Calculated properties

r²SCAN predicts that an O atom (neighbours Ga at 1.87 Å (which has 5 O), Zn at 2.05 Å (4 O), In at 2.14 Å (6 O), Zn at 2.17 Å (5 O); 3.65 Å from the defect) at interstitial H (charge -1; as H on metal; nearest metals In at 1.9 Å, Zn at 1.9 Å, Zn at 2.5 Å, In at 3.2 Å and In at 3.3 Å) in a-InGaZnO4 model prepared by cooling at 3 K/ps (remark: such values missed their lab check; a learned potential made the glass; usually not the lowest form at this charge; includes a lasting rearrangement of the glass; the sign means little, as η is near 1) has a quadrupole coupling C_Q of ¹⁷O of 3.49 MHz and a field-gradient asymmetry η of 0.91.